DFT results

[r2SCAN] amorphous InGaZnO4, In atom (with a share of the trapped electrons; neighbours O at 2.13, 2.18, 2.22 and 2.23 Å; nearest metal Ga at 2.63 Å; 2.56 Å from the defect) at interstitial H (charge -1; as a hydroxyl; nearest metals Zn at 2.3 Å, Ga at 2.3 Å, In at 2.6 Å, Ga at 2.7 Å and Ga at 3.2 Å) (remark: not checked against measurements; a learned potential made the glass; it may ionize in a larger cell; metals trap two of the electrons, and in HSE06 such forms are almost never as stable as charge +1; includes a lasting rearrangement of the glass; without the cell's charged background, about 0.2 eV higher per unit of positive charge; with the core hole its sign may differ): In 1s BE shift (initial state only) vs. mean In BE of the defect-free film = 0.04 eV, In 1s binding energy shift without final-state effects, relative to the same atom in the absence of the defect = 0.03 eV